Calculated properties

Calculations on Hf<sub>2</sub>Pd<sub>6</sub>TiZr<sub>3</sub> (space group Cmmm) with DFT-LDA (remark: doubtful: it includes the strain energy of another functional's geometry) yield a mixing enthalpy with respect to P4/mmm ZrTiPd<sub>2</sub> and P4/mmm ZrHfPd<sub>2</sub> of 2.971 meV/atom.